Computed values

[SCAN] ZnHgSnGeP4 (No. 82) (remark: doubtful: it includes the strain energy of another functional's geometry): ΔE_mix vs. I-4 Hg2SnGeP4 and I-4 Zn2SnGeP4 = -4.447 meV per atom